Calculated properties

Within HSE06 hybrid DFT, BeSi6C6 (P-3m1) is found to have a heat of formation of -0.14 eV per atom. Mg₂SiB₂ (P6̄m2) was studied in r2SCAN meta-GGA, where its average volume per atom equals 12.8 Å^3/atom. Al₄PtCo₃ (P4/mmm) was studied in r2SCAN meta-GGA (remark: the magnetic order is undecided), where its magnetic moment per atom equals 0.04 μ_B/atom. TiCu₂O₃ (Pmmn) was studied in r²SCAN+U+rVV10, where its heat of formation equals -1.78 eV per atom. Within r²SCANh, Ti₂PoO₆ (Pnma) is found to have a calculated smallest valence-to-conduction band separation at the same k-point of 3.74 eV, a bandgap calculated with spin–orbit coupling (SOC) of 3.31 eV, a ρ of 6.43 g/cm^3 and an E_hull (compound itself excluded from the hull) of 2 meV/atom. The (100) surface of sulvanite-type Cu3VTe4 (P-43m) was studied in r²SCAN+rVV10 (remark: may be polar), where its E_surf equals 0.66 J/m^2. InAlSb2 (I-42d) was studied in DD-r²SCANH with spin-orbit coupling, where its offset of the lowest direct gap above the band gap computed with DD-r²SCANH equals 0.00 eV. The (101) surface plane of BiLiSe₂ (P4₁2₁2) was studied in r²SCAN+rVV10, where its E_surf equals 0.37 J/m^2.